DFT results

| Compound | Symmetry | Theory | Result |
|---|---|---|---|
| barium ferroniobate | P4/mmm, no. 123 | HSE06 | largest on-site spin moment 4.221 μB |
| W2Pt | Fm-3m | SevenNet-l3i5 (machine-learned potential) | atomic volume 18.7 A^3/atom |